DFT-r2SCAN run on tetragonal In₅MgLi in P4/mmm, #123 finished: magnetic moment per atom = 0.0 μB/atom
DFT-r2SCAN run on triclinic WLiNa₃O₅ in P-1, #2 finished: magnetic moment per atom = 0.0 μB/atom
r²SCAN+rVV10 run on orthorhombic K₃S₃Cl in Ama2, #40 finished: magnetic moment per atom = 0.0 μB/atom
r²SCAN+rVV10 run on monoclinic CoPbKO₄ in P2/c, #13 finished: magnetic moment per atom = 0.0 μB/atom